{"formula": "amorphous Al2O3 with a surface fluorine density of 7.2 nm⁻²", "case": "surface Al atom (bonded to F and 3 O, and to 2 F of the adsorbate; 3.4 Å below the adsorbate-free surface's top heavy atom) beside intact adsorbed WF6, surface concentration Γ = 0.90 nm⁻²", "xc": "HSE06 ΔSCF on r2SCAN+rVV10 geometries", "remark": "its lab check passed, but had no case like this; one small patch, and a learned potential made the glass; the surface is metastable, as it has a lower form; a bond of the surface opens", "Al 2p3/2 binding energy shift relative to the substrate peak [eV]": 0.34}